Cu2 Rb1 Ta1 Te4 (space group Ama2, no. 40) by strained cells' levels (r2SCAN, without spin-orbit coupling) → holes' deformation potential 1.0 eV
Sn3 Sr1 Te4 (space group R-3m, no. 166), temperature: 600, bands: hse06, carriers: holes, doping: 19 by strained cells' levels (r2SCAN, without spin-orbit coupling) → holes' deformation potential 4.0 eV